Computed values

Formula	Symmetry	Case	Functional	Result
AlFe2Hf	P4/mmm	neutral vacant hafnium site, supercell size: 32 atoms	PBEsol	density of states within about 0.4 eV of the Fermi energy 0.912 states/eV per atom; spin polarisation near the Fermi level -43.90 %; total magnetization of the cell 11.16 Bohr magnetons; highest spin moment of any atom 1.459 Bohr magnetons
CaIrSn	P31m	neutral Ir vacancy (next to 3 Ca and 6 Sn), 27-atom cell	HSE06	density of states within about 0.4 eV of the Fermi energy 0.447 states/eV per atom
FeTaB	P31m	substitutional carbon impurity at the boron site (6-fold site), 1 out of 9	PBEsol	density of states within about 0.4 eV of the Fermi energy 0.607 states/eV per atom; highest spin moment of any atom 0.002 Bohr magnetons
Mg2Pd8Zn	P4/mmm	-	r2SCAN+SOC	density of states within about 0.4 eV of the Fermi energy 0.686 states/eV per atom